{"formula": "C₁₆H₃₀Al₂N₂O₂", "sg": "P1̄, No. 2", "xc": "r²SCAN+rVV10", "electrons per atom (filled shells, N 2p)": 3.7, "band centre from the valence band top (filled shells, N 2p) [eV]": -4.71, "electrons per atom (filled shells, H 1s)": 0.7, "band centre from the valence band top (filled shells, H 1s) [eV]": -5.64, "electrons per atom (filled shells, Al 3p)": 1.1, "band centre from the valence band top (filled shells, Al 3p) [eV]": -4.35}